Calculated properties

A neutral vacant O site in PbSb2O6-type SrSb₂O₆ (vs. pure elements, 27 atoms/cell) was studied in r²SCAN, where its formation energy equals 4.03 eV.
Within RPBE, a (110)-oriented surface of HfNiSi (F-43m) (6.1-Å-thick slab) (remark: doubtful: it includes the strain energy of another functional's geometry) is found to have an E_surf of 2.13 J m-2.
Within WC, a (100)-oriented surface of HfSiO₄ (P-42₁m) (9.0-Å-thick slab) is found to have an IP of 7.36 eV.
Within PBE, the (111) surface of L12 Pd3Fe (Pm-3m) (11.0 Å film) is found to have a largest atomic spin magnetic moment of 3.408 Bohr magnetons.
Within PET-OMat-S (machine-learned potential), a neutral vacant Nb site in cubic Laves phase NbCo₂ (24-atom supercell, Nb-rich conditions) is found to have a formation energy of 2.21 eV.
A (111)-oriented surface of Au (Fm-3m) (9.5-Å-thick slab) was studied in PBEsol, where its average DOS within approximately ±0.2 eV of the Fermi level equals 0.310 states/eV per atom.
A neutral vacant Ga site in CuPt-ordered In₀.₅Ga₀.₅As (28-site supercell) was studied in PBEsol, where its mean outward NN displacement Δr around the defect equals -0.273 Å and its largest displacement of a host atom equals 0.524 Å.
A neutral vacant Se site in ordered Cd₀.₅Zn₀.₅Se (P-4m2) (vs. pure elements, 32 atoms/cell) was studied in PBEsol, where its formation energy equals 2.72 eV.